Calculated properties

intermetallic Zr4MoIr3 (space group I4/mmm) by r2SCAN -> N(EF) with SOC 0.42 per eV per atom
La4As2S9 (space group Pbcn) by r²SCAN+rVV10 -> calculated band gap 2.27 eV
intermetallic Ru2TaAl (space group P4/mmm) by r2SCAN -> plasma energy ħω_p 2.42 eV, square root of the mean-square Fermi velocity 6.26 ×10⁵ m/s, ρ0 × λ 55.5 ×10⁻¹⁶ Ω m², ωp,min 1.96 eV, largest intraband plasma frequency 3.14 eV, ρ0λ along the best axis 35.3 ×10⁻¹⁶ Ω m²
intermetallic CoIrPt14 (space group Amm2) by r2SCAN -> minimum cobalt–platinum bond distance d_min 2.71 Å, minimum iridium–platinum bond distance d_min 2.73 Å, first-neighbor distance r(Pt–Pt) 2.74 Å
V4Si4O13 (space group P-1) by r²SCAN+U shifted to the HSE06 gap -> index of refraction at 589 nm for light polarized 47° from the c-axis 1.24, index of refraction at 589 nm along a principal axis tilted 30° from b 1.73, refractive index at 589 nm in a direction 3° from the a axis 2.06
La3Fe2O10 (lanthanum iron oxide) (space group C2/m) by r²SCAN+U -> elastic modulus c46 -4.7 GPa
Al2CuRh2NiTi2 (space group P-4m2) by r2SCAN -> minimum titanium–nickel bond distance d_min 2.59 Å, minimum titanium–rhodium bond distance d_min 2.59 Å, minimum nickel–aluminum bond distance d_min 2.60 Å, minimum rhodium–aluminum bond distance d_min 2.60 Å, minimum copper–aluminum bond distance d_min 2.61 Å
Li3PuTi2Se6 (lithium plutonium titanium selenide) (space group C2/m) by HSE06 -> calculated direct gap Eg^dir 0.98 eV